InMe3 adsorbed on amorphous HfO2 with 6.7 F per nm² (coverage 0.84 per nm², intact) was studied in r2SCAN+rVV10 (remark: one small patch, and a learned potential made the glass; the surface is metastable, as it has a lower form), where its surface distortion energy equals 0.28 eV, its deformation energy of the adsorbate equals 0.40 eV, its adsorbate-surface interaction energy E$_{int}$ at the adsorbed geometry equals -1.98 eV and its E$_{c}$^nl contribution to E$_{ads}$ equals -0.54 eV.